DFT results

* TiMo5Ir2 (P-4m2, No. 115), +1.5% uniaxial strain along [100]: vdW-DF-C09 electronic DOS in a window of about ±0.2 eV centered on the Fermi energy 1.040 states/eV per atom
* TiWIrCu (Pm, No. 6): DFT-PBEsol electronic DOS in a window of about ±0.2 eV centered on the Fermi energy 0.634 states/eV per atom
* Cu2HgGeSTe3 (Cm, No. 8): PBEsol+D3 electronic DOS in a window of about ±0.2 eV centered on the Fermi energy 0.076 states/eV per atom
* ZrPd2CoSi4 (Pm, No. 6): DFT-r2SCAN electronic DOS in a window of about ±0.2 eV centered on the Fermi energy 0.353 states/eV per atom
* CrPd3 (I4/mmm, No. 139): r2SCAN+SOC electronic DOS in a window of about ±0.2 eV centered on the Fermi energy 1.236 states/eV per atom, largest single-site spin moment (m_max) 3.519 μ_B, maximum magnitude of the site-projected orbital moment 0.036 μ_B
* NiAg5In4 (C2/m, No. 12), +2.4% biaxial strain in the (001) plane, other dimensions held: DFT-HSE06 electronic DOS in a window of about ±0.2 eV centered on the Fermi energy 0.364 states/eV per atom, average of the two in-plane principal stresses (tension taken as positive) 2.873 GPa
* TaNb2Cr2N5 (Imm2, No. 44): DFT-PBEsol electronic DOS in a window of about ±0.2 eV centered on the Fermi energy 0.491 states/eV per atom, spin polarisation in the vicinity of the Fermi level 13.56 %, largest single-site spin moment (m_max) 2.191 μ_B
* Cu3AuAg6 (C2, No. 5): DFT-PBEsol electronic DOS in a window of about ±0.2 eV centered on the Fermi energy 0.267 states/eV per atom
* Ti2Ta5 (I4/mmm, No. 139), -2.4% biaxial strain in the (100) plane: DFT-r2SCAN electronic DOS in a window of about ±0.2 eV centered on the Fermi energy 1.576 states/eV per atom, total energy per atom referenced to zero strain 12.03 meV/atom, average of the two in-plane principal stresses (tension taken as positive) -4.114 GPa
* TiPt3SiGe (P-6m2, No. 187): mBEEF electronic DOS in a window of about ±0.2 eV centered on the Fermi energy 0.472 states/eV per atom, spin polarisation in the vicinity of the Fermi level 28.26 %, largest single-site spin moment (m_max) 0.578 μ_B
* Cu3Ag3In2 (R-3m, No. 166), +3% biaxial strain in the (10-10) plane: DFT-r2SCAN (remark: doubtful: the k-mesh, or the interpolation on it, may be too coarse) electronic DOS in a window of about ±0.2 eV centered on the Fermi energy 0.277 states/eV per atom
* TaNbN (Cm, No. 8), -0.75% biaxial strain in the (001) plane: DFT-r2SCAN electronic DOS in a window of about ±0.2 eV centered on the Fermi energy 0.348 states/eV per atom, average of the two in-plane principal stresses (tension taken as positive) -3.417 GPa
* WPd6Ga (P4/mmm, No. 123), +1% biaxial strain in the (100) plane: DFT (LDA) electronic DOS in a window of about ±0.2 eV centered on the Fermi energy 0.718 states/eV per atom
* CuHf (Pm-3m): DFT-r2SCAN electronic DOS in a window of about ±0.2 eV centered on the Fermi energy 1.532 states/eV per atom, average Fermi velocity 2.507 10⁵ m/s
* RuGe2 (P4/mmm), on the lattice of RuSi2: SCAN electronic DOS in a window of about ±0.2 eV centered on the Fermi energy 0.262 states/eV per atom
* Ba2IrPtS6 (Fm-3m, No. 225): MS0 (remark: doubtful) electronic DOS in a window of about ±0.2 eV centered on the Fermi energy 1.278 states/eV per atom
* Co2NiAl (Fm-3m, No. 225), +1.6% uniaxial strain along [111], other dimensions held: DFT-PBEsol electronic DOS in a window of about ±0.2 eV centered on the Fermi energy 0.975 states/eV per atom, average Fermi velocity 2.179 10⁵ m/s, spin polarisation in the vicinity of the Fermi level -50.19 %, largest single-site spin moment (m_max) 1.008 μ_B, MCA energy (positive for easy-axis anisotropy) 0.003 meV/atom, magneto-crystalline anisotropy energy (MAE) per volume (positive values favour an easy axis) 0.046 MJ/m³
* Sr2Pt3ZnSb4 (P-4m2, No. 115): DFT-HSE06 electronic DOS in a window of about ±0.2 eV centered on the Fermi energy 0.246 states/eV per atom
* TaC (Cmcm, No. 63), on the lattice of TaB: DFT-r2SCAN electronic DOS in a window of about ±0.2 eV centered on the Fermi energy 0.478 states/eV per atom, average Fermi velocity 6.529 10⁵ m/s
* TaNbPd6 (P-6m2): DFT-HSE06 electronic DOS in a window of about ±0.2 eV centered on the Fermi energy 0.384 states/eV per atom
* Ti4GaSn (P-6m2), -0.5% biaxial strain in the (0001) plane: DFT-PBEsol electronic DOS in a window of about ±0.2 eV centered on the Fermi energy 1.004 states/eV per atom, total energy per atom referenced to zero strain 1.189 meV/atom, average of the two in-plane principal stresses (tension taken as positive) -1.563 GPa
* CuAu5In2 (Pmm2, No. 25), -1% biaxial strain in the (010) plane: WC (remark: doubtful: the k-mesh, or the interpolation on it, may be too coarse) electronic DOS in a window of about ±0.2 eV centered on the Fermi energy 0.327 states/eV per atom
* V3Co7 (C2/m), +0.5% biaxial strain in the (100) plane: DFT-r2SCAN electronic DOS in a window of about ±0.2 eV centered on the Fermi energy 0.877 states/eV per atom, total energy per atom referenced to zero strain 0.822 meV/atom, average of the two in-plane principal stresses (tension taken as positive) 2.406 GPa
* CuSn3 (Pm-3m, No. 221): DFT-PBEsol (remark: doubtful) electronic DOS in a window of about ±0.2 eV centered on the Fermi energy 0.331 states/eV per atom, average Fermi velocity 9.699 10⁵ m/s
* CaMgSb (I4/mmm, No. 139): DFT-HSE06 electronic DOS in a window of about ±0.2 eV centered on the Fermi energy 0.176 states/eV per atom
* AgSnBi2Te4 (P2/m, No. 10), at 4 GPa: DFT-r2SCAN electronic DOS in a window of about ±0.2 eV centered on the Fermi energy 0.571 states/eV per atom
* Ga3Al2N4Sb (Cm, No. 8), +1% biaxial strain in the (001) plane: SG4 electronic DOS in a window of about ±0.2 eV centered on the Fermi energy 0.164 states/eV per atom
* Rb2CuTlF6 (Fm-3m, No. 225): DFT-r2SCAN electronic DOS in a window of about ±0.2 eV centered on the Fermi energy 0.341 states/eV per atom, spin polarisation in the vicinity of the Fermi level -64.00 %, largest single-site spin moment (m_max) 0.547 μ_B
* ordered Mg0.625Cd0.375 (Cmmm, No. 65), on the lattice of Mg5Ag3: DFT-r2SCAN electronic DOS in a window of about ±0.2 eV centered on the Fermi energy 0.291 states/eV per atom
* BaYCu2Pb2 (P-3m1): DFT (LDA) electronic DOS in a window of about ±0.2 eV centered on the Fermi energy 0.450 states/eV per atom
* TaPd (Pm-3m, No. 221): DFT (LDA) electronic DOS in a window of about ±0.2 eV centered on the Fermi energy 1.209 states/eV per atom, average Fermi velocity 4.222 10⁵ m/s, energy difference ΔE with respect to the P4/nmm phase 349.3 meV/atom
* AgInSn (P4mm, No. 99), at 4 GPa: AM05 electronic DOS in a window of about ±0.2 eV centered on the Fermi energy 0.413 states/eV per atom